Simulation summary

| Formula | Symmetry | Case | Functional | Remark | Result |
|---|---|---|---|---|---|
| molybdenum disilicide | P6222 | C40, tension ∥ [0001], all other σij = 0 | RPBE | treated as a metal, though r2SCAN gives it a small gap | true stress at 1% tensile strain 3.29 GPa; true stress at 2.5% tensile strain 7.77 GPa; true stress at 5% tensile strain 14.0 GPa; true stress at 7.5% tensile strain 19.0 GPa; true stress at 10% tensile strain 22.7 GPa; true stress at 12.5% tensile strain 25.6 GPa |
| silica | P41212 | tetragonal α-cristobalite, [110] tension, other five stress components relaxed | GGA-PBEsol | past the first instability in r2SCAN | true stress at 47.5% tensile strain 57.4 GPa; true stress at 50% tensile strain 59.8 GPa; true stress at 52.5% tensile strain 60.7 GPa; true stress at 55% tensile strain 60.9 GPa; true stress at 57.5% tensile strain 59.4 GPa |
| germanium | Fd-3m | ordered alloy formed by replacing 1 out of every 16 Ge atoms with In, F-43m Ge15In cell, zero net charge, [111] tensile loading, transverse and shear stresses relaxed | RPBE | - | true stress at 15% tensile strain 9.37 GPa; true stress at 16.2% tensile strain 9.42 GPa; true stress at 17.5% tensile strain 9.31 GPa; true stress at 18.8% tensile strain 9.17 GPa; true stress at 20% tensile strain 8.84 GPa |
| indium arsenide | F-43m | relaxed [111] tensile loading at a fixed hydrostatic pressure of 8 GPa, with the pressurized crystal as the stress and strain reference | GGA-PBEsol | - | true stress at 1% tensile strain 0.97 GPa; true stress at 2.5% tensile strain 2.46 GPa; true stress at 5% tensile strain 5.02 GPa; true stress at 7.5% tensile strain 7.64 GPa; true stress at 10% tensile strain 10.2 GPa; true stress at 12.5% tensile strain 12.6 GPa |
| zirconium nitride | Fm-3m | relaxed [111] tensile loading at a fixed hydrostatic pressure of −2 GPa, stress and strain measured from equilibrium at that pressure | r²SCAN | - | true stress at 1% tensile strain 3.24 GPa; true stress at 2.5% tensile strain 8.11 GPa; true stress at 5% tensile strain 16.1 GPa; true stress at 7.5% tensile strain 24.0 GPa; true stress at 10% tensile strain 31.8 GPa; true stress at 12.5% tensile strain 39.4 GPa |
| tantalum | Im-3m | under [111] uniaxial tensile stress | r²SCAN | the structure may change to another form before the highest stress; past the first instability in r2SCAN | true stress at 20% tensile strain 21.7 GPa |
| NiSi | Pnma | MnP-type structure, axes b < a < c, in uniaxial strain normal to (001), lateral lattice held | RPBE | not well converged with the k-mesh, so an early peak may not be real; past the first instability in r2SCAN | true stress at 12% tensile strain 17.5 GPa; true stress at 15% tensile strain 19.3 GPa; true stress at 18% tensile strain 19.8 GPa; true stress at 19.5% tensile strain 19.8 GPa; true stress at 21% tensile strain 20.0 GPa; true stress at 21.8% tensile strain 20.0 GPa |
| barium stannate | Pm-3m | cubic perovskite, uniaxial tensile stress along [100], all other stress components zero | GGA-PBEsol | - | true stress at 1% tensile strain 2.33 GPa; true stress at 2.5% tensile strain 5.44 GPa; true stress at 5% tensile strain 9.69 GPa |